Task: estimate the PBEsol on HSE06 geometries result for the (O_C–Ti_Si) defect complex in 4H-silicon carbide (P6₃mc, #186) (4H polytype, charge +1, spin 1/2, on the hexagonal site of C and the quasi-cubic site of Si, about Cs symmetry, nucleus: Si with 4 C at 1.85 to 1.91 Å, 3.23 Å from the atom with the most spin, mean of 2 alike) (remark: the isotropic part lacks core polarization).
Answer: ²⁹Si a_iso -14.1 MHz and anisotropic part b of the silicon-29 hyperfine interaction (where A∥ = a + 2b) -0.69 MHz

Task: estimate the DFT-HSE06 result for the (Sc_Hf–Si_Hf) defect complex in HZO (Pc, #7) (polar orthorhombic phase, Hf and Zr in alternate (001) planes, charge 0, spin 1/2, about C1 symmetry, nucleus: Si with 6 O at 1.76 to 1.88 Å, part of the defect, 1.76 Å from the atom with the most spin) (remark: a lower, rearranged state exists; the isotropic part lacks core polarization).
Answer: ²⁹Si a_iso 33.7 MHz and anisotropic part b of the silicon-29 hyperfine interaction (where A∥ = a + 2b) -0.71 MHz

Task: estimate the PBEsol on HSE06 geometries result for the (S_Si–Te_Si) defect complex in silicon (charge +1, spin 1/2, about Cs symmetry, nucleus: Si with 4 Si at 2.35 to 2.36 Å, 3.87 Å from the atom with the most spin) (remark: probably depends on the cell's size; sensitive to the k-mesh; the isotropic part lacks core polarization).
Answer: ²⁹Si a_iso -15.1 MHz and anisotropic part b of the silicon-29 hyperfine interaction (where A∥ = a + 2b) -0.46 MHz

Q: What does DD-PBE0 on HSE06 geometries give for the (O_N–Si_Al) defect complex in aluminum nitride (charge +1, spin 1/2, about Cs symmetry, nucleus: Si with 3 N at 1.78 Å, part of the defect and with the most spin) (remark: this charge is never the stable one; the isotropic part lacks core polarization)?
A: The ²⁹Si a_iso is -882 MHz and the anisotropic part b of the silicon-29 hyperfine interaction (where A∥ = a + 2b) is -60.4 MHz.

Q: What does r2SCAN on HSE06 geometries give for the (Hf_Si–Sn_Si) defect complex in quartz (silicon dioxide) (P3₂21, #154) (charge +1, spin 1/2, about C1 symmetry, nucleus: Si with 4 O at 1.60 to 1.62 Å, 4.67 Å from the atom with the most spin) (remark: the isotropic part lacks core polarization)?
A: The ²⁹Si a_iso is 0.69 MHz and the anisotropic part b of the silicon-29 hyperfine interaction (where A∥ = a + 2b) is -0.11 MHz.

Task: estimate the r2SCAN on HSE06 geometries result for Ir on Si's site in zinc-blende SiGe (F-43m) (an ordered alloy, charge 0, spin 1/2, about C3v symmetry, nucleus: Si with 4 Ge at 2.39 to 2.40 Å, 4.03 Å from the atom with the most spin, mean of 3 alike) (remark: the isotropic part lacks core polarization).
Answer: ²⁹Si a_iso -51.1 MHz and anisotropic part b of the silicon-29 hyperfine interaction (where A∥ = a + 2b) -5.41 MHz

Q: What does DD-PBE0 on HSE06 geometries give for the Al_Si defect in zircon-type ZrSiO₄ (charge +1, spin 1, about C2 symmetry, nucleus: Si with 4 O at 1.62 to 1.63 Å, 3.28 Å from the atom with the most spin, mean of 2 alike) (remark: a lower, rearranged state exists; the isotropic part lacks core polarization)?
A: The ²⁹Si a_iso is 1.66 MHz and the anisotropic part b of the silicon-29 hyperfine interaction (where A∥ = a + 2b) is -0.21 MHz.

Task: estimate the PBEsol on HSE06 geometries result for the Bi_Si defect in sinoite (disilicon dinitride oxide) (charge 0, spin 1/2, about C1 symmetry, nucleus: Si with 1 O at 1.63 Å and 3 N at 1.72 to 1.73 Å, 1.63 Å from the atom with the most spin) (remark: the isotropic part lacks core polarization).
Answer: ²⁹Si a_iso 13.0 MHz and anisotropic part b of the silicon-29 hyperfine interaction (where A∥ = a + 2b) -0.91 MHz

Q: What does r2SCAN on HSE06 geometries give for C on Si's site next to Hf on Si's site in β-Si3N4 (P63/m) (charge -1, spin 1/2, about Cs symmetry, nucleus: Si with 4 N at 1.69 to 1.73 Å, 2.68 Å from the atom with the most spin) (remark: the isotropic part lacks core polarization)?
A: The ²⁹Si a_iso is -95.6 MHz and the anisotropic part b of the silicon-29 hyperfine interaction (where A∥ = a + 2b) is -5.62 MHz.

Task: estimate the r2SCAN on HSE06 geometries result for the (Ga_Zr–Si_Zr) defect complex in monoclinic zirconium dioxide (P2₁/c, #14) (charge 0, spin 1/2, about C1 symmetry, nucleus: Si with 4 O at 1.64 to 1.66 Å, part of the defect, 2.88 Å from the atom with the most spin) (remark: a lower, rearranged state exists; the isotropic part lacks core polarization).
Answer: ²⁹Si a_iso 19.7 MHz and anisotropic part b of the silicon-29 hyperfine interaction (where A∥ = a + 2b) -0.56 MHz

Task: estimate the DD-PBE0 on HSE06 geometries result for Si on Hf's site next to interstitial H in HfO2 (Pca21) (charge 0, spin 1/2, about C1 symmetry, nucleus: Si with 3 O at 1.64 to 1.66 Å and 1 H at 1.88 Å, part of the defect and with the most spin) (remark: this charge is never the stable one; the electron may be partly the host's own; the isotropic part lacks core polarization).
Answer: ²⁹Si a_iso -1111 MHz and anisotropic part b of the silicon-29 hyperfine interaction (where A∥ = a + 2b) -56.2 MHz

Task: estimate the PBEsol on HSE06 geometries result for the (Al_Si–Ti_Hf) defect complex in hafnon (hafnium orthosilicate) (charge 0, spin 1/2, about Cs symmetry, nucleus: Si with 4 O at 1.61 to 1.64 Å, 3.88 Å from the atom with the most spin) (remark: the isotropic part lacks core polarization).
Answer: ²⁹Si a_iso 0.73 MHz and anisotropic part b of the silicon-29 hyperfine interaction (where A∥ = a + 2b) -0.14 MHz